r2SCAN predicts that interfacial Ag at coincident Mo(110)/Ru(0001) (1 solute per 1.05 nm², 15:16 surface unit cell match, twist angle 24.7°, Ru strain 3% and 0.9%) (remark: this method missed its lab check; an idealized interface, with no sites tried inside the Ru) has a Rice-Wang ΔW_sep per solute, solute retained on the cleaved Ru surface (< 0 embrittling) of -1.16 eV and a change in the Griffith work of interfacial separation due to the solute (solute on the Ru fracture surface) of -0.18 J/m2. r²SCAN+rVV10 gives the reaction AlCl3(g) → AlCl2* + Cl* (dissociative adsorption; AlCl2 goes to the N atom and Cl to the Ga atom) at two top atoms that face each other across a trough (bare Ga and bare N) on clean GaN(10-10) surface (1.32 nm² simulation cell) a new Al-N bond length in the product of 1.93 angstrom and a new Cl-Ga bond length in the product of 2.55 angstrom.